Calculations on magnesium fluoroborate (space group #12) with HSE yield a calculated lowest direct bandgap of 10.78 eV and a bandgap calculated with spin–orbit coupling (SOC) of 10.78 eV.
With HSE, we obtain for benitoite-type TlGe3TaO9 a calculated lowest direct bandgap of 5.36 eV, a bandgap calculated with spin–orbit coupling (SOC) of 5.25 eV and a calculated Eg^dir (with SOC) of 5.28 eV.
With HSE, we obtain for Rb2Ca(SeO3)2 (space group #166) a calculated lowest direct bandgap of 5.95 eV and a bandgap calculated with spin–orbit coupling (SOC) of 5.88 eV.
Calculations on SrYAuSe3 (space group #12) with HSE yield a calculated lowest direct bandgap of 0.58 eV, a bandgap calculated with spin–orbit coupling (SOC) of 0.52 eV and a calculated Eg^dir (with SOC) of 0.52 eV.
With HSE, we obtain for CsLaPo2 (space group R-3m) a calculated lowest direct bandgap of 2.50 eV, a bandgap calculated with spin–orbit coupling (SOC) of 1.12 eV and a calculated Eg^dir (with SOC) of 1.82 eV.
With HSE, we obtain for LiMnInCl4 (space group #11) a calculated lowest direct bandgap of 4.51 eV.
Calculations on Bi2ScInO6 (space group R3) with HSE yield a calculated lowest direct bandgap of 4.40 eV, a bandgap calculated with spin–orbit coupling (SOC) of 3.75 eV and a calculated Eg^dir (with SOC) of 3.95 eV.
With HSE, we obtain for Y2MnHfO6 (space group P21/c) a calculated lowest direct bandgap of 4.63 eV and a bandgap calculated with spin–orbit coupling (SOC) of 4.62 eV.
With HSE, we obtain for KSc(C2O4)2·2H2O (space group #180) a calculated lowest direct bandgap of 5.20 eV and a bandgap calculated with spin–orbit coupling (SOC) of 5.14 eV.
Calculations on KAgTeCl6 (space group #149) with HSE yield a calculated lowest direct bandgap of 3.69 eV, a bandgap calculated with spin–orbit coupling (SOC) of 3.26 eV and a calculated Eg^dir (with SOC) of 3.29 eV.
With HSE, we obtain for Tl2Bi2US6 (space group #12) a calculated lowest direct bandgap of 2.24 eV.
With HSE, we obtain for CaY2Se4 (space group #74) a calculated lowest direct bandgap of 1.87 eV and a bandgap calculated with spin–orbit coupling (SOC) of 1.77 eV.
Calculations on Eu2ZnVO2S2 (space group #156) with HSE yield a calculated lowest direct bandgap of 1.12 eV.
Calculations on CsCu3S2 (space group P-3m1) with HSE yield a calculated lowest direct bandgap of 2.86 eV and a bandgap calculated with spin–orbit coupling (SOC) of 2.59 eV.
Calculations on C13H12ClNO3S (space group #2) with HSE yield a calculated lowest direct bandgap of 4.19 eV and a bandgap calculated with spin–orbit coupling (SOC) of 4.15 eV.
With HSE, we obtain for ZnAt2 (space group #137) a calculated lowest direct bandgap of 2.17 eV, a bandgap calculated with spin–orbit coupling (SOC) of 1.22 eV and a calculated Eg^dir (with SOC) of 1.22 eV.
Calculations on Er(SO4)(OH) (space group #14) with HSE (remark: 4f levels left out) yield a calculated lowest direct bandgap of 7.73 eV.
Calculations on ScAm2NbO7 (space group #74) with r²SCAN yield a calculated lowest direct bandgap of 0.34 eV and a bandgap calculated with spin–orbit coupling (SOC) of 0.29 eV.
Calculations on NpI4Cl (space group #87) with HSE yield a calculated lowest direct bandgap of 0.65 eV.
Calculations on AgTe3I (space group Pmna) with HSE yield a calculated lowest direct bandgap of 1.55 eV, a bandgap calculated with spin–orbit coupling (SOC) of 1.49 eV and a calculated Eg^dir (with SOC) of 1.49 eV.
Calculations on BaZnSbH (space group #156) with HSE yield a calculated lowest direct bandgap of 1.98 eV, a bandgap calculated with spin–orbit coupling (SOC) of 1.45 eV and a calculated Eg^dir (with SOC) of 1.77 eV.
With r²SCAN+U, we obtain for Cu3MgMn4O12 (space group #204) a calculated lowest direct bandgap of 0.98 eV.
With r²SCAN+rVV10, we obtain for C12H12AgN3O3S (space group P-1) a calculated lowest direct bandgap of 3.00 eV.
With HSE, we obtain for Sr11P10 (space group #71) a calculated lowest direct bandgap of 1.21 eV and a bandgap calculated with spin–orbit coupling (SOC) of 0.80 eV.
With r²SCAN+rVV10, we obtain for FrIn3I8 (space group P-3m1) a calculated lowest direct bandgap of 1.93 eV, a bandgap calculated with spin–orbit coupling (SOC) of 1.46 eV and a calculated Eg^dir (with SOC) of 1.71 eV.
With r²SCAN+rVV10, we obtain for TlAgHgTe2 (space group C2/m) a calculated lowest direct bandgap of 0.56 eV and a bandgap calculated with spin–orbit coupling (SOC) of 0.34 eV.
With HSE, we obtain for chalcopyrite BeSnN2 a calculated lowest direct bandgap of 2.45 eV, a bandgap calculated with spin–orbit coupling (SOC) of 2.44 eV and a calculated Eg^dir (with SOC) of 2.44 eV.
Calculations on Lu5Tc2O12 (space group #12) with HSE yield a calculated lowest direct bandgap of 1.55 eV.
Calculations on Rb4As2S5 (space group Cm) with r²SCAN+rVV10 yield a calculated lowest direct bandgap of 2.49 eV.
With HSE, we obtain for CuCoPdO4 (space group #74) a calculated lowest direct bandgap of 1.45 eV and a bandgap calculated with spin–orbit coupling (SOC) of 1.04 eV.
With HSE, we obtain for KRuAsO6 (space group #149) a calculated lowest direct bandgap of 1.62 eV and a bandgap calculated with spin–orbit coupling (SOC) of 1.53 eV.
With r²SCAN+rVV10, we obtain for phosphonium bromide (space group #129) a calculated lowest direct bandgap of 4.69 eV.